Simulation summary

Calculations on In2Se3 (P-3m1) with r2SCAN+rVV10 yield an average QTAIM charge of In of 1.21 e and an average QTAIM charge of Se of -0.81 e.
Calculations on Fe4Co8GaSi3 (R-3m) with r2SCAN yield a N_3d(E_F) of Fe in states/(eV·Fe atom) of 0.060, a N_3d(E_F) of Co in states/(eV·Co atom) of 0.11, a N_4s(E_F) of Ga in states/(eV·Ga atom) of 0.032, a N_4p(E_F) of Ga in states/(eV·Ga atom) of 0.19 and a N_3p(E_F) of Si in states/(eV·Si atom) of 0.19.
Calculations on YAu8In2 (C2/m) with r2SCAN yield a 4d-projected electron count per Y site in the occupied bands of 2.2, an occupied Y 4d band centre relative to E_F of -3.58 eV, a 5d-projected electron count per Au site in the occupied bands of 9.7, an occupied Au 5d band centre relative to E_F of -4.86 eV, a 5s-projected electron count per In site in the occupied bands of 1.3 and an occupied In 5s band centre relative to E_F of -6.17 eV.
With r2SCAN, we obtain for HfZrPd3 (C2/m) a V_zz at the Hf nucleus of 7.60 ×10²¹ V/m², an asymmetry parameter η of the Hf EFG tensor of 0.33, an unsigned quadrupole coupling constant (QCC) of Hf of 619 MHz, a highest zero-field quadrupole resonance frequency of the Hf nuclei of 131 MHz, a V_zz at the Zr nucleus of 4.06 ×10²¹ V/m² and an asymmetry parameter η of the Zr EFG tensor of 0.41.
With r2SCAN shifted to the HSE06 gap, we obtain for Zn4Se3S (R3m) a calculated blueshift of the absorption onset from the bandgap of 0.06 eV, a direct absorption onset at α = 10 μm⁻¹ of 3.86 eV, a coefficient of direct absorption for 589 nm light of 0.00 per μm and a photovoltaic efficiency limit of a 0.5 μm film from direct optical transitions of 11.3 %.
With r2SCAN, we obtain for Ba3YGa2O8 (C2/m) a saturation magnetisation μ_0M_s of 0.051 T.
With r2SCAN, we obtain for RaPb2BrF5 (P4/nmm) an E above hull of 0.0 meV/atom, an E_coh of 4.30 eV per atom, a volumetric mass density of 7.63 g/cm3 and a SOC-corrected formation energy of -2.792 eV per atom.
Calculations on Pb2NpTeO8 (P2_1/c) with r2SCAN shifted to the HSE06 gap yield a direct absorption onset at α = 1 μm⁻¹ of 3.68 eV, a calculated blueshift of the absorption onset from the bandgap of 0.62 eV, a direct absorption onset at α = 10 μm⁻¹ of 4.24 eV, a coefficient of direct absorption for 589 nm light of 0.00 per μm and a photovoltaic efficiency limit of a 0.5 μm film from direct optical transitions of 0.7 %.
Calculations on SrNiGeN (P4/nmm) with r2SCAN yield an imaginary part of the interband dielectric function at 0.5 eV of 18, an imaginary part of the interband dielectric function at 0.75 eV of 13, an imaginary part of the interband dielectric function at 1 eV of 10, an imaginary part of the interband dielectric function at 1.25 eV of 8.5, an imaginary part of the interband dielectric function at 1.5 eV of 8.7 and an imaginary part of the interband dielectric function at 2 eV of 9.5.
Calculations on Cs3AgSe2 (R-3c) with r2SCAN+rVV10 yield a V_zz at the Se nucleus of 16.3 ×10²¹ V/m² and an asymmetry parameter η of the Se EFG tensor of 0.00.
Calculations on Ba4SrSn3O12 (Im-3m) with r2SCAN yield a ΔH_f of -2.34 eV per atom.
With r2SCAN, we obtain for CuSn(PO4)2 (P2_1/m) a calculated E_gap of 1.74 eV.
Calculations on RbHPo (Amm2) with r2SCAN+rVV10 yield a shortest H–H distance of 0.75 Å, a d_NN(Rb–H) of 3.07 Å and a shortest Po–Po distance of 3.23 Å.
Calculations on ScPt2Cu (I4/mmm) with r2SCAN yield a real part of the relative permittivity at 633 nm of 2.9 and an imaginary part of the dielectric function at 633 nm of 27.
With HSE06, we obtain for Na2Cd(SO4)2 (C2/c) a calculated E_gap of 6.00 eV.
With r2SCAN, we obtain for LaPt4Sn (F-43m) an average volume per atom of 19.1 A^3/atom.